Calculated properties

According to BLYP, RbAg2AuS2 (C2/m) has a calculated band gap of 1.99 eV.
According to HSEsol, diamond (C) (-3% (110) biaxial strain) has a calculated band gap of 4.73 eV. Experimentally, unstrained C (diamond, Fd-3m) has a band gap of 5.4 eV (298 K).
According to hybrid DFT (HSE06), monoclinic Ga₄SiO₈ (C2/m) has a calculated band gap of 4.59 eV.
According to DFT (r2SCAN), orthorhombic Rb₂P₂SO₅ (Imm2) (using the Cs₂P₂SO₅ cell parameters) has a calculated band gap of 4.54 eV.